Calculated properties

| Crystal | Space group | System | Method | Undoped Seebeck coefficient at room temperature (scattering rate proportional to the DOS) [μV/K] |
|---|---|---|---|---|
| Sn3Ge | Pna21 | temperature: 300, bands: hse06 | Boltzmann transport with scattering in proportion to the density of states (r2SCAN's bands fitted to HSE06's, with spin-orbit coupling) | -121 |